Calculated properties

| crystal | symmetry | method | calculated minimum direct band gap [eV] |
|---|---|---|---|
| YOI (yttrium oxyiodide) | P4/nmm | DFT-HSE06 | 4.81 |